{"compound": "CuAl2-type FeSn2", "method": "DFT (PBEsol)", "remark": "not the ground state", "electronic DOS in a window of about ±0.4 eV centered on the Fermi energy [states/eV per atom]": 0.629, "electron spin polarization in an energy window around EF [%]": -32.49, "maximum spin magnetic moment on a single atom [μB]": 1.566, "experiment": "ordered moment 1.6 μB (tetragonal, for Fe, neutron diffraction)"}
{"compound": "ZrTi2O", "space_group": "Cmmm", "method": "DFT (LDA)", "electronic DOS in a window of about ±0.4 eV centered on the Fermi energy [states/eV per atom]": 0.655}
{"compound": "MgNi2Sb", "space_group": "Immm", "method": "GAM", "electronic DOS in a window of about ±0.4 eV centered on the Fermi energy [states/eV per atom]": 0.441}
{"compound": "In2Al4N5P", "space_group": "P3m1", "system": "in the Ga2Al4N5P lattice", "method": "BEEF-vdW", "electronic DOS in a window of about ±0.4 eV centered on the Fermi energy [states/eV per atom]": 0.052}
{"compound": "CuIr3", "space_group": "Cmmm", "method": "DFT (LDA)", "electronic DOS in a window of about ±0.4 eV centered on the Fermi energy [states/eV per atom]": 1.321}
{"compound": "YLu5Ru4In2", "space_group": "I4/mmm", "method": "DFT (r2SCAN)", "electronic DOS in a window of about ±0.4 eV centered on the Fermi energy [states/eV per atom]": 0.446, "highest phonon frequency at q = 0 for the cell used in the calculation [cm^-1]": 196.8, "E_mix (ref. Y3Ru2In and Lu3Ru2In, both P4/mmm) [meV per atom]": 8.426}
{"compound": "ordered MoSe1.75S0.25", "space_group": "Cm", "system": "in the Zr4Se7S lattice", "method": "DFT (LDA)", "electronic DOS in a window of about ±0.4 eV centered on the Fermi energy [states/eV per atom]": 0.908, "electron spin polarization in an energy window around EF [%]": 1.59, "maximum spin magnetic moment on a single atom [μB]": 0.154}
{"compound": "ordered ZrTe0.75Se0.25", "space_group": "I4mm", "method": "DFT (LDA)", "electronic DOS in a window of about ±0.4 eV centered on the Fermi energy [states/eV per atom]": 0.539, "E_mix (ref. ZrTe and ZrSe, both P4/nmm) [meV per atom]": 17.33}
{"compound": "C4Nb5Mo3", "space_group": "Cm", "method": "vdW-DF-cx", "electronic DOS in a window of about ±0.4 eV centered on the Fermi energy [states/eV per atom]": 0.446}
{"compound": "1T-SiTe2", "space_group": "P-3m1", "method": "OFR2", "remark": "doubtful", "electronic DOS in a window of about ±0.4 eV centered on the Fermi energy [states/eV per atom]": 0.421}
{"compound": "ordered WSi0.75Ge1.25", "space_group": "Imm2", "system": "at p = 10 GPa", "method": "BEEF-vdW", "electronic DOS in a window of about ±0.4 eV centered on the Fermi energy [states/eV per atom]": 0.207}
{"compound": "Ba6SrCa2Zn3", "space_group": "Cmm2", "system": "+3% (001) biaxial strain, out-of-plane dimension fixed", "method": "r²SCAN+rVV10", "electronic DOS in a window of about ±0.4 eV centered on the Fermi energy [states/eV per atom]": 1.141, "strain-induced change in total energy [meV per atom]": 8.586, "average in-plane stress (tensile positive) [GPa]": 1.004}
{"compound": "VMo2AlC2", "space_group": "P63/mmc", "method": "DFT (PBEsol)", "electronic DOS in a window of about ±0.4 eV centered on the Fermi energy [states/eV per atom]": 0.622, "Voigt–Reuss–Hill shear modulus [GPa]": 141.1, "Young's modulus E in the Hill approximation [GPa]": 354.1, "C11 [GPa]": 435.1, "C12 [GPa]": 138.8, "C13 [GPa]": 152.9}
{"compound": "Ru2Rh4In5Ga", "space_group": "I4mm", "system": "+2% uniaxial strain along [110]", "method": "DFT (PBEsol)", "electronic DOS in a window of about ±0.4 eV centered on the Fermi energy [states/eV per atom]": 0.437, "strain-induced change in total energy [meV per atom]": 2.731, "uniaxial stress (tension positive) [GPa]": 2.726}
{"compound": "Sn3C5", "space_group": "P-43m", "method": "DFT (LDA)", "electronic DOS in a window of about ±0.4 eV centered on the Fermi energy [states/eV per atom]": 0.207, "ΔH_mix from the Fd-3m end members C and Sn [meV per atom]": 1153}
{"compound": "Ca3La3Rh3PdPt2", "space_group": "C2", "method": "optB88-vdW", "electronic DOS in a window of about ±0.4 eV centered on the Fermi energy [states/eV per atom]": 0.379}
{"compound": "Sc2ZrPdPt2", "space_group": "C2/c", "system": "+1% (001) biaxial strain", "method": "DFT (r2SCAN)", "electronic DOS in a window of about ±0.4 eV centered on the Fermi energy [states/eV per atom]": 0.484, "strain-induced change in total energy [meV per atom]": 2.710, "average in-plane stress (tensile positive) [GPa]": 2.330}
{"compound": "BeAgAuGeO4", "space_group": "I-4", "method": "PBEsol+D3", "electronic DOS in a window of about ±0.4 eV centered on the Fermi energy [states/eV per atom]": 0.350}
{"compound": "epsilon-Mn4N", "method": "hybrid DFT (HSE06)", "electronic DOS in a window of about ±0.4 eV centered on the Fermi energy [states/eV per atom]": 0.518, "electron spin polarization in an energy window around EF [%]": -81.42, "maximum spin magnetic moment on a single atom [μB]": 4.176, "experiment": "ordered moment 0.9 μB (perovskite type, for Mn, Mn(f) site, antiparallel to Mn(e))"}
{"compound": "Zr2ZnIn", "space_group": "P4/mmm", "method": "HISS", "electronic DOS in a window of about ±0.4 eV centered on the Fermi energy [states/eV per atom]": 0.644}
{"compound": "Ni4CuAgAl6", "space_group": "C2/m", "method": "r²SCAN+rVV10", "electronic DOS in a window of about ±0.4 eV centered on the Fermi energy [states/eV per atom]": 0.278}
{"compound": "Ti3Zn2Al", "space_group": "P2/m", "method": "DFT (LDA)", "electronic DOS in a window of about ±0.4 eV centered on the Fermi energy [states/eV per atom]": 0.932}
{"compound": "L12 CrPd3", "space_group": "Pm-3m", "method": "WC", "electronic DOS in a window of about ±0.4 eV centered on the Fermi energy [states/eV per atom]": 1.196, "maximum spin magnetic moment on a single atom [μB]": 2.977}
{"compound": "Hf2MoTl", "space_group": "Cmmm", "method": "LDA (VWN)", "electronic DOS in a window of about ±0.4 eV centered on the Fermi energy [states/eV per atom]": 0.598}
{"compound": "Nb2Ni3RhAl6", "space_group": "I4mm", "system": "at p = 10 GPa", "method": "hybrid DFT (HSE06)", "electronic DOS in a window of about ±0.4 eV centered on the Fermi energy [states/eV per atom]": 0.340}
{"compound": "IrRu3", "space_group": "Imm2", "method": "vdW-DF-C09", "electronic DOS in a window of about ±0.4 eV centered on the Fermi energy [states/eV per atom]": 0.839, "ΔH_mix from the P63/mmc end members Ru and Ir [meV per atom]": -66.27}
{"compound": "Fe6Al3VSi2", "space_group": "Cmmm", "system": "+0.8% uniaxial strain along [001]", "method": "AM05", "electronic DOS in a window of about ±0.4 eV centered on the Fermi energy [states/eV per atom]": 0.764}
{"compound": "ordered Ta0.5Nb0.5B2", "space_group": "Pmmm", "system": "1/1 SL", "method": "AM05", "electronic DOS in a window of about ±0.4 eV centered on the Fermi energy [states/eV per atom]": 0.320, "direction-averaged ωp [eV]": 8.561, "⟨ρλ⟩ (orientational average) [10⁻¹⁶ Ω m²]": 6.085}
{"compound": "BaCaAu2Zn2", "space_group": "C2/m", "method": "hybrid DFT (HSE06)", "electronic DOS in a window of about ±0.4 eV centered on the Fermi energy [states/eV per atom]": 0.508}
{"compound": "Nb3Ag2", "space_group": "Fmmm", "method": "DFT (PBEsol)", "remark": "doubtful: it relaxed to a cell whose proportions differ from the given one's by over 8%", "electronic DOS in a window of about ±0.4 eV centered on the Fermi energy [states/eV per atom]": 0.638, "highest phonon frequency at q = 0 for the cell used in the calculation [cm^-1]": 248.1}
{"compound": "Ca3Fe2PbO9", "space_group": "P-3m1", "method": "vdW-DF2", "electronic DOS in a window of about ±0.4 eV centered on the Fermi energy [states/eV per atom]": 0.271, "electron spin polarization in an energy window around EF [%]": -62.84, "maximum spin magnetic moment on a single atom [μB]": 2.325}
{"compound": "CdTlCl", "space_group": "P4/nmm", "method": "DFT (LDA)", "electronic DOS in a window of about ±0.4 eV centered on the Fermi energy [states/eV per atom]": 0.117}